DFT results

1. GeB2Se5 in No. 60: r2SCAN+rVV10 D_calc 3.96 g/cm³, decomposition energy (negative if stable) 44 meV atom⁻¹, crystal binding energy relative to isolated atoms 3.96 eV atom⁻¹
2. GaZr3N5 in C2/m: r²SCAN D_calc 5.86 g/cm³, decomposition energy (negative if stable) 81 meV atom⁻¹, crystal binding energy relative to isolated atoms 6.34 eV atom⁻¹
3. Cu3SF in P21: r2SCAN+rVV10 D_calc 5.94 g/cm³, decomposition energy (negative if stable) 117 meV atom⁻¹, crystal binding energy relative to isolated atoms 3.84 eV atom⁻¹
4. SrFeSi2O6 in No. 61: r2SCAN+U D_calc 4.14 g/cm³, decomposition energy (negative if stable) 7 meV atom⁻¹
5. YNbO3 in P-1: r²SCAN D_calc 5.91 g/cm³, decomposition energy (negative if stable) 221 meV atom⁻¹, crystal binding energy relative to isolated atoms 6.88 eV atom⁻¹
6. TiO2 in P42/nnm: r²SCAN D_calc 2.66 g/cm³, decomposition energy (negative if stable) 318 meV atom⁻¹, crystal binding energy relative to isolated atoms 6.46 eV atom⁻¹; vs observed: TiO2 (phase not stated): cohesive energy 6.59 eV per atom (atomization enthalpy at 298 K, from measured heats, thermochemical cycle); TiO2 (rutile, P42/mnm): density 4.2 g/cm³ (293 K)
7. ZrWO5 in No. 14: r2SCAN+rVV10 D_calc 6.95 g/cm³, decomposition energy (negative if stable) 38 meV atom⁻¹, crystal binding energy relative to isolated atoms 7.01 eV atom⁻¹
8. Sr2LaSi in No. 14: r²SCAN D_calc 3.51 g/cm³, decomposition energy (negative if stable) 21 meV atom⁻¹, crystal binding energy relative to isolated atoms 3.45 eV atom⁻¹, total density of states (TDOS) at EF 0.50 per eV per atom
9. K2NaCr3H12 in No. 53: r²SCAN D_calc 2.20 g/cm³, crystal binding energy relative to isolated atoms 2.45 eV atom⁻¹
10. W2Re3Os4B in No. 187, ISPIN = 1: r²SCAN D_calc 20.38 g/cm³, crystal binding energy relative to isolated atoms 7.64 eV atom⁻¹, total density of states (TDOS) at EF 0.573 per eV per atom
11. Fe6Pd in C2/m: r²SCAN D_calc 8.47 g/cm³, decomposition energy (negative if stable) 15 meV atom⁻¹, crystal binding energy relative to isolated atoms 4.61 eV atom⁻¹, total density of states (TDOS) at EF 0.43 per eV per atom
12. TiV in No. 221: PBEsol D_calc 5.48 g/cm³, decomposition energy (negative if stable) 115 meV atom⁻¹, total density of states (TDOS) at EF 1.63 per eV per atom